DFT results

We ran r²SCAN+rVV10 on rock-salt MgS (Fm-3m) and found that its computed Eg is 3.45 eV. When Zn2Ir2Ca2B (I4/mmm) is calculated with r²SCAN, the V/N is 18.8 Å3/atom. When Pa2Pb3O8 (I4/mmm) is calculated with r²SCAN, the formation energy is -2.65 eV/atom. We ran r²SCAN+rVV10 on BiF3 (Pnma) and found that its net magnetization is 0.00 μB/atom. When SnCsI2Br perovskite (P4/mmm) is calculated with r²SCAN+rVV10, the net magnetization is 0.00 μB/atom. When HgLuLiTe3 (R3m) is calculated with r²SCAN+rVV10, the V/N is 31.7 Å3/atom. When YNi5Ge3 (Cmcm) is calculated with r²SCAN, the density is 7.73 g/cm^3, the energy relative to competing phases is 45 meV atom⁻¹, the cohesive energy (E_coh) is 4.81 eV/atom and the N(EF) is 0.56 per eV per atom. When Rh3Ca2Si (R-3m) is calculated with r²SCAN, the V/N is 17.1 Å3/atom.